Calculated properties

formula  system  functional  result
reaction of Mo(CH3O)Cl4 with CH3OH to form Mo(CH3O)2Cl3 and HCl in the gas phase  -  ωB97X-D3(BJ)  length of the first reactant's molybdenum–chlorine bond undergoing reaction 2.29 Å; Mayer bond order (MBO) of the reactive Mo–Cl bond in the first reactant 1.07; first reactant's Hirshfeld charge on molybdenum 0.72 e; d(H–O) of the reacting bond in the second reactant 0.96 Å; MBO of the reacting H–O bond in reactant 2 0.98
reactant complex (RC) of the protolysis MoCl4F(g) + HF(g) → MoCl3F2(g) + HCl(g)  spin-1/2 state  ωB97X-D3(BJ)  Mo-Cl bond length (bond that breaks during the reaction) 2.33 Å; Mo-Cl MBO (bond broken on reaction) 1.00; H-F bond length (bond that breaks during the reaction) 0.94 Å; H-F MBO (bond broken on reaction) 0.90; separation of the molybdenum and fluorine atoms between which the reaction forms a bond 2.48 Å; Mo-F Mayer bond order (bond formed by the reaction) 0.21
the reactant complex of the gas-phase protolysis MoOCl4 + CH3CH2OH → MoO(CH3CH2O)Cl3 + HCl  singlet  ωB97X-D3(BJ)  Mo-Cl bond length (bond that breaks during the reaction) 2.31 Å; Mo-Cl MBO (bond broken on reaction) 1.03; H-O bond length (bond that breaks during the reaction) 0.97 Å; H-O MBO (bond broken on reaction) 0.94; separation of the molybdenum and oxygen atoms between which the reaction forms a bond 2.39 Å; Mo-O Mayer bond order (bond formed by the reaction) 0.24
reactant complex of the gas-phase insertion MoCp2Cl2 + SiF2 → Mo(SiClF2)Cp2Cl  singlet state  ωB97X-D3(BJ)  Mo-Cl bond length (bond that breaks during the reaction) 2.47 Å; Mo-Cl MBO (bond broken on reaction) 0.72; separation of the molybdenum and silicon atoms between which the reaction forms a bond 4.10 Å; Mo-Si Mayer bond order (bond formed by the reaction) 0.04; separation of the silicon and chlorine atoms between which the reaction forms a bond 2.46 Å; Si-Cl Mayer bond order (bond formed by the reaction) 0.53
the product complex of the gas-phase ligand exchange MoO2Cl2 + Ga(CH3)3 → MoO2(CH3)Cl + Ga(CH3)2Cl  singlet  ωB97X-D3(BJ)  Mo-Cl bond length (bond that breaks during the reaction) 2.71 Å; Mo-Cl MBO (bond broken on reaction) 0.50; Ga-C bond length (bond that breaks during the reaction) 4.13 Å; Ga-C MBO (bond broken on reaction) 0.00; separation of the molybdenum and carbon atoms between which the reaction forms a bond 2.10 Å; Mo-C Mayer bond order (bond formed by the reaction) 1.11